Simulation summary

CH3C(C)CC(CH2)CH2 on the (10-15) surface of ruthenium / optB88-vdW//rev-vdW-DF2 (remark: the same calculation in rev-vdW-DF2 missed its lab check) / E_form using CH4 gas and H2 gas as references 5.44 eV
cyclo[CH2CHCHCHCHCH] adsorbed on Mo/Si-terminated tetragonal MoSi2(110) / r2SCAN+rVV10//rev-vdW-DF2 (remark: the same calculation in rev-vdW-DF2 missed its lab check) / E_form using CH4 gas and H2 gas as references 6.00 eV
F_O in low-density a-InGaZnO4 (5.53 g/cm³), at an O site originally bonded to In at 2.13 Å, In at 2.16 Å, In at 2.22 Å, In at 2.34 Å, Fermi level at the conduction band minimum, against ½F2 and ½O2 / DD-PBE0 (remark: a learned potential made the glass; not checked against measurements; one site in one model) / E_form, charge state +1 -0.22 eV
CH2NC on Al/Ir-terminated IrAl(110) / r2SCAN+rVV10//rev-vdW-DF2 (remark: the same calculation in rev-vdW-DF2 missed its lab check) / formation energy (gas-phase references: CH4, NH3, H2) 3.33 eV
atomic O adsorbed on Mo/N-terminated β-Mo2N(001) / r2SCAN+rVV10//rev-vdW-DF2 (remark: the same calculation in rev-vdW-DF2 missed its lab check) / E_form using H2O gas and H2 gas as references -0.90 eV
CH3CH2C(O)CHCHCHCH on the (110) surface of molybdenum / rev-vdW-DF2 (remark: this method missed its lab check) / formation energy (gas-phase references: CH4, H2O, H2) 3.84 eV
adsorbed CNH2 on Si–Ti-terminated C54-TiSi2(131) (lattice constants ordered a < b < c) / optB88-vdW//rev-vdW-DF2 (remark: the same calculation in rev-vdW-DF2 missed its lab check) / formation energy (gas-phase references: CH4, NH3, H2) 0.79 eV
adsorbed SiCH3 on the Si-terminated (011) facet of IrSi (axes chosen so that b < a < c) / r2SCAN+rVV10//rev-vdW-DF2 (remark: the same calculation in rev-vdW-DF2 missed its lab check) / formation energy (gas-phase references: CH4, SiH4, H2) -0.95 eV
Co(tmeda)Cl adsorbed on Co/Si-terminated CoSi(100) precovered with 16.6 Si per nm², 1.56 nm² cell, tmeda: tetramethylethylenediamine / rev-vdW-DF2 (remark: this method missed its lab check on clean surfaces; an adsorbed state may be short-lived) / ΔEf (vs. Co(s), CH4(g), NH3(g), HCl(g), H2(g)) 2.82 eV
interstitial Cl in amorphous In-Ga-Zn-O with an In:Ga:Zn atomic ratio of 1:2:1, at a site where it rests at charge -1 as a chloride ion, with Cl bonded to Zn at 2.41 Å, Ga at 2.43 Å, Fermi level at the conduction band minimum, against ½Cl2 / HSE06 (relaxed in HSE06) (remark: a learned potential made the glass; not checked against measurements; one site in one model; includes a lasting rearrangement of the glass) / E_form, charge state -1 -0.66 eV
oxygen vacancy near the SiO2/Si(110) interface, 2.6 Å into the amorphous SiO2 from interface 2, at a site bonded to 2 Si, Fermi level at the VBM of Si, against O2 molecules / r²SCAN (remark: one site in one model; probably a metastable form; not checked against measurements) / E_form(q = +2) 6.40 eV / E_form(q = +1) 7.02 eV
O adatom on Ir(111) precovered with 3.9 C atoms per nm², 1.03 nm² cell / rev-vdW-DF2 (remark: this method missed its lab check on clean surfaces; the search may have missed a lower arrangement of the layer) / E_form using H2O gas and H2 gas as references 0.89 eV / shift in adsorption energy vs. the clean surface (positive if weaker) 0.44 eV